First-principles data

m-zirconium dioxide, Mg dopant on a Zr site, total magnetization (μB): 1 for q = -1, 0 for q = -2 by HSE06 + one-dimensional multiphonon theory (remark: one charge is never the lowest (negative U); the host also self-traps holes; from an extrapolated curve; near or past the s-wave limit, so it only shows fast capture; such values missed their lab check badly, and real capture can be far faster) → hole-capture cross section of the -2 charge state at 300 K, direct multiphonon process 2.7e-12 cm², hole-capture cross section of the -2 charge state at 150 K, direct multiphonon process 6.1e-12 cm², hole-capture cross section of the -2 charge state at 450 K, direct multiphonon process 1.6e-12 cm², hole capture coefficient Cp at 300 K by direct multiphonon capture, initial charge state -2 1.7e-05 cm³/s, activation energy of the hole capture cross section near 300 K for charge state -2 -0.03 eV
ZnO (zinc oxide), complex formed by a Ga dopant on a Zn site and an O vacancy defect, μ_tot(q = +3) = 0 μB, μ_tot(q = +2) = 1 μB, q = +2 in a metastable atomic configuration by DD-r2SCAN + one-dimensional multiphonon theory with HSE06 coupling (remark: one charge is never the lowest (negative U); the pair isn't bound at some charges; from an extrapolated curve; near or past the s-wave limit, so it only shows fast capture; such values missed their lab check badly, and real capture can be far faster) → direct non-radiative multiphonon capture cross-section for electrons at 300 K, defect initially in charge state +3 2.8e-11 cm²